compound	space group	system	theory	remark	result
PtRb2Se2	Immm	+1.2% biaxial strain in the (100) plane	GGA-PBEsol	-	total energy per atom referenced to zero strain 1.388 meV per atom; average in-plane stress (tensile positive) 0.635 GPa
Ga2Fe2S5	P-3m1	+1.2% uniaxial strain along [11-20]	DFT-LDA	not the ground state	net magnetization 0.82 μB/atom